MS2 run on perovskite YTiO3 (Pnma, #62) finished: spin magnetic moment of Ti = 0.65 Bohr magnetons; vs expt.: ordered moment 0.77 μB (powder, for Ti, low temperature, neutron diffraction)
RPBE run on TiOBr (Pmmn, #59) (remark: it relaxed far from the starting structure) finished: spin magnetic moment of Ti = 0.07 Bohr magnetons
PBE0 run on Na2Ti2As2O (I4/mmm, #139) finished: spin magnetic moment of Ti = 0.57 Bohr magnetons
r²SCAN+rVV10 run on TiNiSb (F-43m, #216) finished: spin magnetic moment of Ti = 0.41 Bohr magnetons
vdW-DF-cx run on Na2Ti2Sb2O (I4/mmm, #139) finished: spin magnetic moment of Ti = 0.00 Bohr magnetons
optB88-vdW run on B2 TiCo (Pm-3m) finished: spin magnetic moment of Ti = 0.03 Bohr magnetons, spin magnetic moment of Co = 0.82 Bohr magnetons
PBE+D3 run on TiAu2 (I4/mmm, #139) finished: spin magnetic moment of Ti = 0.41 Bohr magnetons
HSE06+D3 run on rhombohedral TiF3 (R-3c, #167) finished: spin magnetic moment of Ti = 0.72 Bohr magnetons
AM05 run on Ti4O7 (P-1) finished: spin magnetic moment of Ti = 0.18 Bohr magnetons
r²SCAN+D3 run on γ-TiAl (P4/mmm, #123) finished: spin magnetic moment of Ti = 0.00 Bohr magnetons
optB86b-vdW run on TiFe (Pm-3m) finished: spin magnetic moment of Ti = 0.00 Bohr magnetons, spin magnetic moment of Fe = 0.00 Bohr magnetons
LAK run on tetragonal TiRh finished: spin magnetic moment of Ti = 0.29 Bohr magnetons
AM05 run on TiMn2 Laves phase finished: spin magnetic moment of Ti = 0.00 Bohr magnetons, spin magnetic moment of Mn = 0.00 Bohr magnetons
rVV10 run on Ti2Ga (P63/mmc, #194) finished: spin magnetic moment of Ti = 0.00 Bohr magnetons